DFT results

Crystal, System, Theory, Remark, Binding energy E_b of the zirconium 3d5/2 level with respect to the vacuum level of the surface without adsorbates (calibrated to one measured line) [eV]
hydroxylated (-111) face of monoclinic-phase ZrO2 bearing 4.5 bridging OH groups per square nanometer, "surface Zr atom (bonded to 6 O, and to N of the adsorbate; 1.4 Å below the adsorbate-free surface's top heavy atom; one of 2 alike) beside intact adsorbed Ti(NMe2)4, adsorbate coverage of 0.75 per nm²", r2SCAN ΔSCF on r2SCAN+rVV10 geometries, "its lab check passed, but had no case like this; its calibration, in a metal, may not carry over; a bond of the surface opens; less sure for a transition metal in a compound", 185.82
"Si3N4(0001) (β phase, OH: 6.0 nm⁻², NH: 6.0 nm⁻²)", "Zr atom (in C8H25N4Zr; bonded to 4 N, and to O of the surface) of reacted Zr(NMe2)4 (turned into C8H25N4Zr (with H from the slab, on O)), adsorbate coverage of 0.67 per nm²", HSE06 ΔSCF on r2SCAN+rVV10 geometries, "its lab check passed, but had no case like this; the surface is metastable, as it has a lower form; its calibration, in a metal, may not carry over; other products may be lower; less sure for a transition metal in a compound", 186.35